| Formula | Symmetry | System | Method | Calculated bandgap [eV] |
|---|---|---|---|---|
| Pb2GaSbO6 | P4/mmm | - | r²SCAN | 1.40 |
| Pb4SnS2Te3 | #12 | +1% (001) biaxial strain | GGA-PBEsol | 0.00 |
| Ba3Al2Si2 | Immm | +1.5% biaxial strain in the (100) plane | GGA-PBEsol | 0.00 |
| cesium lead iodide dibromide | #123 | - | PBE+D3 | 1.44 |